Simulation summary

AlTa2C in P63/mmc, Ti_Al center / DFT (r2SCAN) / magnetic moment on the Ti atom: 0.33 Bohr magnetons / V_rel: 3.4 Å3 / shortest Ti-Ta interatomic distance: 2.88 angstrom / shortest Ti-Al interatomic distance: 3.02 angstrom